formula & space group & case & theory & remark & result \\
\hline
Zr10AlPb6Sn & P-31m & +2.25% uniaxial strain along [11-20], other dimensions held & DFT-r2SCAN & - & ⟨d$_{NN}$⟩ 2.945 Å; distance from lead to the closest atom in its first coordination shell 3.048 Å; longest Pb bond length in the first coordination shell 3.832 Å \\
Y$_2$NiO$_4$ & I4/mmm & - & DFT-PBEsol & doubtful & atomic volume 11.5 Å³ per atom \\
WLaSrRbO$_6$ & F$\bar{4}$3m & - & DFT-r2SCAN & - & theoretical band gap 2.62 eV \\
Ge$_2$HfSiO$_6$ & I4mm & at p = 6 GPa & DFT (LDA) & - & electron band mass 0.37 m0 \\